DFT results

Task: estimate the optB88-vdW//r2SCAN+rVV10 result for a full inhibitor layer of butanethiol (bound by BuSH + NH2* → C4H9S* + NH3) on α-cristobalite SiO2(101) with 4.9 NH2 per nm² (1.63 nm² cell, 4.9 molecules per nm²) (remark: r2SCAN+rVV10 missed its lab check on layers' densities and losses; the slab has a lower form; this layer may not form).
Answer: mean reaction energy per molecule -0.37 eV and reaction energy of putting back the most weakly held molecule -0.50 eV

Task: estimate the optB88-vdW//r2SCAN+rVV10 result for a full inhibitor layer of acetic acid (bound by AcOH + OH* → C2H3O2* + H2O) on amorphous Al2O3 with 7.2 OH per nm² (1.11 nm² cell, 5.4 molecules per nm²) (remark: r2SCAN+rVV10 missed its lab check on layers' densities and losses; one patch of a glass that a learned potential made; the full layer is unfavourable at 200 °C and 100 Pa; the slab has a lower form).
Answer: mean reaction energy per molecule -0.39 eV and reaction energy of putting back the most weakly held molecule -0.03 eV

Q: What does rev-vdW-DF2//r2SCAN+rVV10 give for a full inhibitor layer of phenol (bound by phenol → C6H5O* + ½ H2) on pristine W(110) (A = 1.48 nm², θ = 2.7 molecules nm⁻²) (remark: r2SCAN+rVV10 missed its lab check on layers' densities and losses)?
A: The mean reaction energy per molecule is -2.75 eV and the reaction energy of putting back the most weakly held molecule is -1.50 eV.